We ran PET-MAD-S 1.6+D3(BJ) (machine-learned potential) on In₄GeSb₂Se (I-42m) and found that its elastic modulus C44 is 25.69 GPa, its Hill-averaged Poisson ratio is 0.326, its aggregate compressional wave velocity VP is 3.597 km s⁻¹, its speed of sound (shear waves, polycrystal) is 1.829 km s⁻¹ and its Debye temperature from elastic wave velocities is 192.9 K.
When Al₂GaHf (I4/mmm) is calculated with PET-OMat-S (machine-learned potential), the elastic modulus C44 is 79.10 GPa, the Hill-averaged Poisson ratio is 0.226, the aggregate compressional wave velocity VP is 5.232 km s⁻¹, the speed of sound (shear waves, polycrystal) is 3.112 km s⁻¹ and the Debye temperature from elastic wave velocities is 396.3 K.
We ran PET-OMat-S (machine-learned potential) on NbGe₂ (niobium digermanide) (I4/mmm) and found that its elastic modulus C44 is 116.0 GPa, its Hill-averaged Poisson ratio is 0.237, its aggregate compressional wave velocity VP is 5.435 km s⁻¹, its speed of sound (shear waves, polycrystal) is 3.192 km s⁻¹ and its Debye temperature from elastic wave velocities is 412.3 K.
We ran SevenNet-l3i5 (machine-learned potential) on RuWTiC (P-6m2) and found that its elastic modulus C44 is 53.46 GPa, its Hill-averaged Poisson ratio is 0.384, its aggregate compressional wave velocity VP is 5.666 km s⁻¹, its speed of sound (shear waves, polycrystal) is 2.462 km s⁻¹ and its Debye temperature from elastic wave velocities is 354.4 K.
When MoSi2-type Ti2Pd (I4/mmm) is calculated with PET-OMAD-S (machine-learned potential), the elastic modulus C44 is 85.58 GPa, the Hill-averaged Poisson ratio is 0.341, the aggregate compressional wave velocity VP is 5.302 km s⁻¹, the speed of sound (shear waves, polycrystal) is 2.604 km s⁻¹ and the Debye temperature from elastic wave velocities is 348.9 K.
When K6OTe2 (Fm-3m) is calculated with PBEsol, the elastic modulus C44 is 8.34 GPa, the Hill-averaged Poisson ratio is 0.236, the aggregate compressional wave velocity VP is 3.028 km s⁻¹, the speed of sound (shear waves, polycrystal) is 1.779 km s⁻¹ and the Debye temperature from elastic wave velocities is 183.4 K.
When Al₃NP₂ (P3m1) is calculated with PET-OMat-S+D3(BJ) (machine-learned potential), the elastic modulus C44 is 41.23 GPa, the Hill-averaged Poisson ratio is 0.298, the Vickers hardness HV from an empirical formula is 7.104 GPa, the aggregate compressional wave velocity VP is 7.931 km s⁻¹, the speed of sound (shear waves, polycrystal) is 4.251 km s⁻¹ and the Debye temperature from elastic wave velocities is 553.2 K.
When AgNiZr₂ (Fm-3m) is calculated with PBEsol, the elastic modulus C44 is 23.39 GPa and the Hill-averaged Poisson ratio is 0.463.